Li6Cl5I (Cmmm, orthorhombic) by PET-OMat-S (machine-learned potential) → mean atomic volume 19.0 Å³/atom